First-principles data

Within RPBE//rev-vdW-DF2, the reaction SiH3Cl* → SiH2Cl* + H* on Si-terminated IrSi(011) (axes b < a < c) precovered with 5.1 F per nm² (1.57 nm² cell) (remark: the clean surface's value is doubtful) is found to have a transition-state destabilisation relative to the clean surface, both energies referenced to the gas (positive = less stable) of 0.05 eV.
A manganese substitutional on aluminum (Mn_Al) in cubic Al4Sb3As (space group P-43m) (chemically ordered alloy) was studied in DD-RSH-CAM (remark: not converged with the cell's size; spin-orbit coupling matters here, and is left out; less sure for a partly filled d or f shell; this method missed its lab check), where its transition level ε(0/-) measured from the VBM equals 0.16 eV and its transition level ε(0/-) measured down from the CBM equals 1.32 eV.
the cleavage of the Si–Ge bond by aqueous OH⁻ in the Si(OH)F2-GeH3 cluster model of SiGe (associative attack at 1 molar etchant, with 3 more water molecules included explicitly) was studied in ωB97M-V/C-PCM//B3LYP-D4 (remark: this method missed its lab check; the change with temperature is unreliable; ωB97M-V's barriers for Ge and SiGe are far above those from measured etch rates), where its log10 of the per-bond transition state theory rate in s⁻¹ at 80 °C in 1 M etchant equals 5.6.
A tin substitutional on silicon paired with a gallium substitutional on silicon (Sn_Si–Ga_Si) in α-quartz silicon dioxide (charge 0, spin 1/2, about C1 symmetry, nucleus: Si with 4 O at 1.60 to 1.62 Å, 3.79 Å from the atom with the most spin) was studied in HSE06, where its net spin within the atom's Voronoi cell equals 0.000 electrons and its atomic d spin population ρ_d (PAW sphere) equals 0.001 electrons.
Within r2SCAN on HSE06 geometries, F on O's site next to F on O's site in α-Al2O3 (space group R-3c) (charge +1, spin 1/2, about C2 symmetry, nucleus: O with 4 Al at 1.85 to 2.00 Å, 3.64 Å from the atom with the most spin) (remark: this charge is never the stable one) is found to have a ¹⁷O quadrupole coupling constant of 2.53 MHz and a net spin within the atom's Voronoi cell of 0.012 electrons.
an O vacancy with added N near the interface of monoclinic HfO2(001) on amorphous SiO2 (0.8 Å into the monoclinic HfO2 from interface 2) was studied in HSE06 (remark: one site in one model; the passivant doesn't stay bonded at the defect; this method missed its lab check), where its height of the +4/+3 charge-state transition level above the valence band maximum of monoclinic HfO2 equals 0.87 eV.
Within r2SCAN+rVV10//rev-vdW-DF2, BH2(ads) on Ru(0001) at a preadsorbed hfac coverage of 1.3 nm⁻² (1.59 nm² cell, hfac: hexafluoroacetylacetonate) (remark: the same calculation in rev-vdW-DF2 missed its lab check on clean surfaces; the clean surface's cell may differ in width) is found to have a ΔΔE_ads vs. clean surface (positive = weaker binding) of -0.05 eV.
Al(CH3)3 on Al-terminated γ-TiAl(110) with 17.5 F nm⁻² preadsorbed (in-plane cell area 1.37 nm²) was studied in optB88-vdW//rev-vdW-DF2 (remark: the same calculation in rev-vdW-DF2 missed its lab check on clean surfaces; the surface itself rearranges; an adsorbed state may be short-lived; the layer has a lower arrangement that the search missed; the search may have missed a lower arrangement of the layer; may include a further rebuilding of the surface; it binds differently on the clean surface), where its ΔΔE_ads vs. clean surface (positive = weaker binding) equals -0.11 eV.
Within rev-vdW-DF2, the band of the bend of IrH bonded to 9 Ir and Si (mixed with the Si-Cl stretch of Cl bonded to Ir and Si; the lower in wavenumber of 2 such; one mode per cell) at the reacting site before the step SiH2Cl* → SiH2* + Cl* (earlier: SiH2Cl2 dissociates at its bond to Cl) on pristine Ir(111) slab (in-plane cell area of 1.0 nm²) (remark: not checked against measurements; one H had left the Si atom beforehand, which the equation doesn't show) is found to have an integrated IR absorption intensity per cell, polarised along the surface normal of 0.1 km/mol.
Within LC-ωPBE-D3(BJ)/SMD//B3LYP-D4, the aqueous scission of the titanium–oxygen bond in Ti(OH)3-OTi(OH)3 (a molecular model for TiO2) by HF in the presence of H3O⁺ (1 M pre-complexed etchant, +3 explicit H2O, new metal-ligand bond forms first) (remark: this method missed its lab check; no saddle was found, so a constrained structure stands in for it; includes the metal's uptake of water; the metal may hold too few waters; forms with a further bridge, which can be much lower, were left out) is found to have a Gibbs free energy of TS2 (Ti–O bond cleavage) relative to the separated reactants at 25 °C of -34.0 kJ/mol.
Within HSE06, an oxygen vacancy paired with a barium substitutional on hafnium (V_O–Ba_Hf) in monoclinic hafnia (charge +1, spin 1/2, on the O site with 3 Hf at a mean 2.08 Å, about C1 symmetry, nucleus: Hf with 7 O at 2.01 to 2.27 Å, 4.07 Å from the atom with the most spin) (remark: this charge is never the stable one) is found to have a net spin within the atom's Voronoi cell of 0.002 electrons and an atomic d spin population ρ_d (PAW sphere) of 0.001 electrons.
Mg on C's site next to O on C's site in C (space group Fd-3m) (in its lowest form at each charge) was studied in r2SCAN (remark: the spin is unsure), where its relaxation volume of the defect with charge 0 equals 12.2 Å^3, its (dE_f/dε_∥)_min over orientations, (001) biaxial strain, tension positive, q = 0 equals -678 meV/%, its maximum dE_f/dε over defect orientations for biaxial tensile strain in the (001) plane, charge state 0 equals -487 meV/%, its strain sensitivity of the defect formation energy under [110] uniaxial tensile stress, signed minimum over orientations (q = 0) equals -360 meV/% and its rate of change of the formation energy with uniaxial-stress tensile strain along [110], q = 0, highest value over orientations equals -199 meV/%.
Within RPBE at r2SCAN's lattice, the oxygen self-interstitial paired with the oxygen self-interstitial (O_i–O_i) in bixbyite indium(III) oxide (space group Ia-3) (charge -2, C1 symmetry, local vibrational mode: the 3rd highest of 5) (remark: its lab check passed, but had no case like this) is found to have a harmonic wavenumber for a supercell of 80 lattice sites with single-k-point sampling of 701 cm⁻¹.
the reaction Co(CH2CHCH2)(CO)3* → Co(CH2CHCH)(CO)3* + H* on Si-terminated CoSi2(111) precovered with 2.7 N(CH3)2 per nm² (in-plane cell area 1.49 nm²) was studied in harmonic transition-state theory on optB88-vdW//rev-vdW-DF2 (remark: the same calculation in rev-vdW-DF2 missed its lab check on clean surfaces' barriers; may be too fast, as any rise to the separated fragments isn't counted), where its log10 of the forward rate constant in s⁻¹ at 200 °C equals 8.4, its log10 of the forward rate constant in s⁻¹ at 300 °C equals 9.0 and its log10 of the forward rate constant in s⁻¹ at 400 °C equals 9.4.
The reaction I(g) → I(surface) on clean p(2×2)-reconstructed Si(100) surface with asymmetric (buckled) dimers after uptake of 10.2 I atoms/nm² (surface area of 1.18 nm² per cell) was studied in r2SCAN+rVV10 (remark: this method missed its lab check on metals; a rebuilt layer, which a real surface needn't reach), where its mean differential reaction energy over the range from zero to this coverage equals -2.36 eV.
A zirconium substitutional on aluminum paired with an oxygen substitutional on nitrogen (Zr_Al–O_N) in wurtzite aluminum nitride (charge -2, atom: O with 3 Al at 1.79 to 1.98 Å, 1 Zr at 2.10 Å and 1 N at 2.30 Å, part of the defect) was studied in r2SCAN, where its ground-state Bader charge of O equals -1.69 e.
The reaction Si-H + H2 → Si-H + H2 of one molecule with one Si-H bond in Si52N56H16 supercell representing Si-rich amorphous SiN:H with 13 at% H (at one 1.5 Å bond picked for a low transition state, with the attacked Si bonded to 1 H, 1 N and 2 Si, and the leaving H to 1 Si) was studied in PBE0-D3(BJ) on r2SCAN+rVV10 geometries (remark: not checked against measurements; the glass is a bond-switching model), where its initial-state energy (molecule next to the bond) referenced to the free gas and the bare glass equals 1.20 eV.
Within transition-state theory on RPBE//r2SCAN+rVV10, the reaction N-Zr(NH2)(NMe2)2* + NH3 → N-Zr(NH2)2(NMe2)* + HNMe2 (co-reactant's ligand exchange; following N-H* + Zr(NMe2)4 → N-Zr(NMe2)3* + HNMe2 and then N-Zr(NMe2)3* + NH3 → N-Zr(NH2)(NMe2)2* + HNMe2; the grafted Zr is bonded to one NH and one NH2 of the surface) on β-Si3N4(0001) with respective NH2 and NH surface densities of 6.0 and 6.0 nm⁻² (in-plane supercell area of 1.50 nm²) (remark: r2SCAN+rVV10 missed its lab check on barriers) is found to have a log10 of the barrier-crossing rate in s⁻¹ per vacant site from the gas phase at 100 °C and 1 Torr of -4.4, a log10 of the barrier-crossing rate in s⁻¹ per vacant site from the gas phase at 200 °C and 1 Torr of -2.9, a log10 of the barrier-crossing rate in s⁻¹ per vacant site from the gas phase at 300 °C and 1 Torr of -2.0, a log10 of the barrier-crossing rate in s⁻¹ per vacant site from the gas phase at 400 °C and 1 Torr of -1.3, a log10 of the first-order rate constant in s⁻¹ for barrier crossing from the adsorbed state at 100 °C of 4.1 and a log10 of the first-order rate constant in s⁻¹ for barrier crossing from the adsorbed state at 200 °C of 6.0.
Within HSE06 on r2SCAN geometries, migration of the silver interstitial in hexagonal niobium diboride (space group P6/mmm) (remark: not checked against measurements; a hybrid on so coarse a k-mesh is unreliable in a metal) is found to have an activation energy for migration within the (001) plane of 4.09 eV.
Within r2SCAN+rVV10, an O dangling bond (backed by three Hf) near the interface of amorphous HfO2 on monolayer MoS2 (1.4 Å into the amorphous HfO2 from interface 2, total charge 0, reaction: O-H + H′2 → O-H′ + HH′) (remark: one path at one site in one model; more than one step, with one saddle converged; not checked against measurements) is found to have a transition-state energy relative to the isolated neutral passivated site and gas-phase H2 of 1.32 eV.
Within r2SCAN, substitutional Mg on the Al sublattice at the Σ11 (113)[1-10] symmetric tilt boundary in L12 Al3Sc (solute concentration per unit boundary area: 0.9 nm⁻²) (remark: not checked against measurements) is found to have a minimum E_seg with respect to an equivalent bulk Al3Sc site (negative if bound) of -0.16 eV.
An In atom (neighbours O at 2.11, 2.14, 2.17, 2.17, 2.20 and 2.35 Å; nearest metal Ga at 3.17 Å) in amorphous In-Ga oxide (In:Ga = 1:5) (defect-free, quenched sample 8) was studied in r2SCAN (remark: not checked against measurements; a learned potential made the glass), where its initial-state In 1s binding energy relative to the average for indium in the defect-free film equals -0.31 eV.
Within r2SCAN-D4//ωB97X-D3(BJ), the product complex of the gas-phase protolysis Ru(dmpd)2 + CH3OH → Ru(CH3O)(dmpd) + Hdmpd (singlet; Hdmpd: 2,4-dimethyl-1,3-pentadiene, dmpd: 2,4-dimethylpentadienyl) (remark: not checked against measurements) is found to have a H(298 K) − ΣH(free reactants, 298 K) of 24.8 kJ/mol.
TiO2:Sr (rutile, 1 Sr_Ti + 1 V_O in 12 f.u.) (lowest-energy arrangement identified, zero stress, space group P1, ideal rutile cell setting with a ≤ b) was studied in LDA (remark: not checked against measurements; the rutile cell is probably only metastable; the rutile cell is partly reconstructed; the rutile cell can't hold a distortion that may lower it), where its a equals 4.521 angstrom, its unit cell parameter b equals 4.653 angstrom, its c equals 2.958 angstrom, its V_f.u. equals 31.09 Å^3 and its maximum absolute deviation of the lattice angles α, β, γ from 90° equals 1.5 degrees.
An O atom (bonded to 2 In and 2 Zn; 3.06 Å from the defect) at interstitial H (charge -1; as a hydroxyl; nearest metals Zn at 2.2 Å, Zn at 2.4 Å, Zn at 2.5 Å, Zn at 2.5 Å and Zn at 2.6 Å) in a-InZnO (In:Zn = 1:2) was studied in r2SCAN (remark: not checked against measurements; a learned potential made the glass; it may ionize in a larger cell; metals trap two of the electrons, and in HSE06 such forms are almost never as stable as charge +1; includes a lasting rearrangement of the glass; without the cell's charged background, about 0.2 eV higher per unit of positive charge; with the core hole its sign may differ), where its initial-state O 1s binding energy relative to the average for oxygen in the defect-free film equals 0.52 eV and its initial-state chemical shift of the O 1s XPS binding energy from the same atom's defect-free value equals -0.07 eV.
SiH4* + F* → SiH3* + HF* on Si-terminated tetragonal WSi2(112) at a precoverage of 16.9 F/nm² (in-plane cell area 1.24 nm²) was studied in RPBE//rev-vdW-DF2 (remark: the surface itself rearranges; the layer rearranges into a lower form than its reference; the layer has a lower arrangement that the search missed; the layer rearranges into a higher form than its reference, and a lower one may exist; may include a further rebuilding of the surface), where its E_a relative to separately adsorbed reactants equals 3.10 eV.
Within harmonic transition-state theory on rev-vdW-DF2, Si2H6* splitting into 2 SiH3* on Si-terminated NiSi2(111) precovered with 15.6 Ni per nm² (in-plane cell area 1.15 nm²) (remark: this method missed its lab check on clean surfaces' barriers; the surface itself rearranges) is found to have a log10 k_b (s⁻¹ per site, unit coverages) at 300 °C of 1.9 and a log10 of the reactive sticking probability at 300 °C of 0.0.
Within PBEsol on HSE06 geometries, a tungsten substitutional on hafnium paired with a silicon substitutional on hafnium (W_Hf–Si_Hf) in HZO (space group Pc) (polar orthorhombic phase, Hf and Zr in alternate (001) planes, charge 0, spin 1, about C1 symmetry, nucleus: Hf with 7 O at 2.03 to 2.30 Å, 3.74 Å from the atom with the most spin) is found to have a net spin within the atom's Voronoi cell of 0.020 electrons.
Within r2SCAN + T-matrix, iron in an interstitial position (Fe_i) in periclase (magnesia) (+3 charge state with 5 unpaired e⁻) (remark: not checked against measurements; the defect's scattering is probably a little low; a charged defect's resonance can depend on the cell's size; leaves out scattering by the defect's spin or reorientation) is found to have a minimum resonant phonon-scattering frequency, sharp or broad, from the phase shifts δ(ω) of 2.9 THz.
Within harmonic transition-state theory on r2SCAN+rVV10//rev-vdW-DF2, the reaction CHCHCC* → C2H2* + C2* on Al/Cu-terminated η2-CuAl(001) (axes b < c < a) (remark: the same calculation in rev-vdW-DF2 missed its lab check on barriers) is found to have a log10 of the forward rate constant in s⁻¹ at 200 °C of 1.8, a log10 of the forward rate constant in s⁻¹ at 300 °C of 3.6, a log10 of the forward rate constant in s⁻¹ at 400 °C of 4.9 and a log10 k_b (s⁻¹ per site, unit coverages) at 300 °C of 6.1.
2H-WS2 (P63/mmc) with C on 2.08% of the S sites (7.7×10²⁰ cm⁻³) (bulk layered crystal, periodic array of neutral dopants, at the undoped r2SCAN+rVV10 lattice, no spin-orbit coupling) was studied in r2SCAN on r2SCAN+rVV10 geometries (remark: not checked against measurements), where its ΔE of the lowest split CBM level (doped minus undoped) equals 0.030 eV, its unfolding weight of the lowest-energy CBM sublevel equals 60 %, its E(2nd-lowest split CBM level, doped) − E_CBM(undoped) equals 0.093 eV, its spectral weight of the second-lowest CBM-derived level equals 20 %, its ΔE on doping (3rd-lowest sublevel of the split CB edge) equals 0.304 eV and its percentage spectral weight of the third-lowest split CBM level equals 9 %.
the reaction CH3OH* → CH3* + OH* on Mo(110) precovered with 1.7 PhEt per nm² (1.75 nm² cell, PhEt: ethylbenzene) was studied in rev-vdW-DF2 (remark: not checked against measurements; the search may have missed a lower arrangement of the layer), where its energy change of the surface reaction, each species adsorbed on its own equals -1.94 eV.